Computed values

compound; symmetry; theory; bulk modulus [GPa]
Si₂SO₃; #5; GGA-PBEsol; 29
Be2Hg4TeSe5; Cm; MACE-MPA-0+D3(BJ) (machine-learned potential); 57
Ru₈Ga; #139; GGA-PBEsol; 297
TaMoCo₆; #123; MACE-MPA-0 (machine-learned potential); 228
Sr2TiZrO6; C2/m; MACE-MPA-0 (machine-learned potential); 158
Li2ZnSiTe4; I-42m; PET-OMAD-S (machine-learned potential); 30
Sc₃LiIn₃Si₂; #189; PET-OMAD-S (machine-learned potential); 77
HfZrZn2; P4/mmm; PET-OMAD-S (machine-learned potential); 115
Y₃AuAg₂; #164; HSE; 74
SnGeMoSiO₆; #146; rVV10; 49
BaRuAs; #129; MACE-MPA-0 (machine-learned potential); 29
Ba₄SeTe₃; #47; MACE-MPA-0 (machine-learned potential); 31
Ba₄Hg; #87; HSE; 11
Sr₄SiGeO₈; #22; HSE; 87
HfIrCuAl; #216; MACE-MPA-0 (machine-learned potential); 177
HfFeCoGa; #216; GGA-PBEsol; 202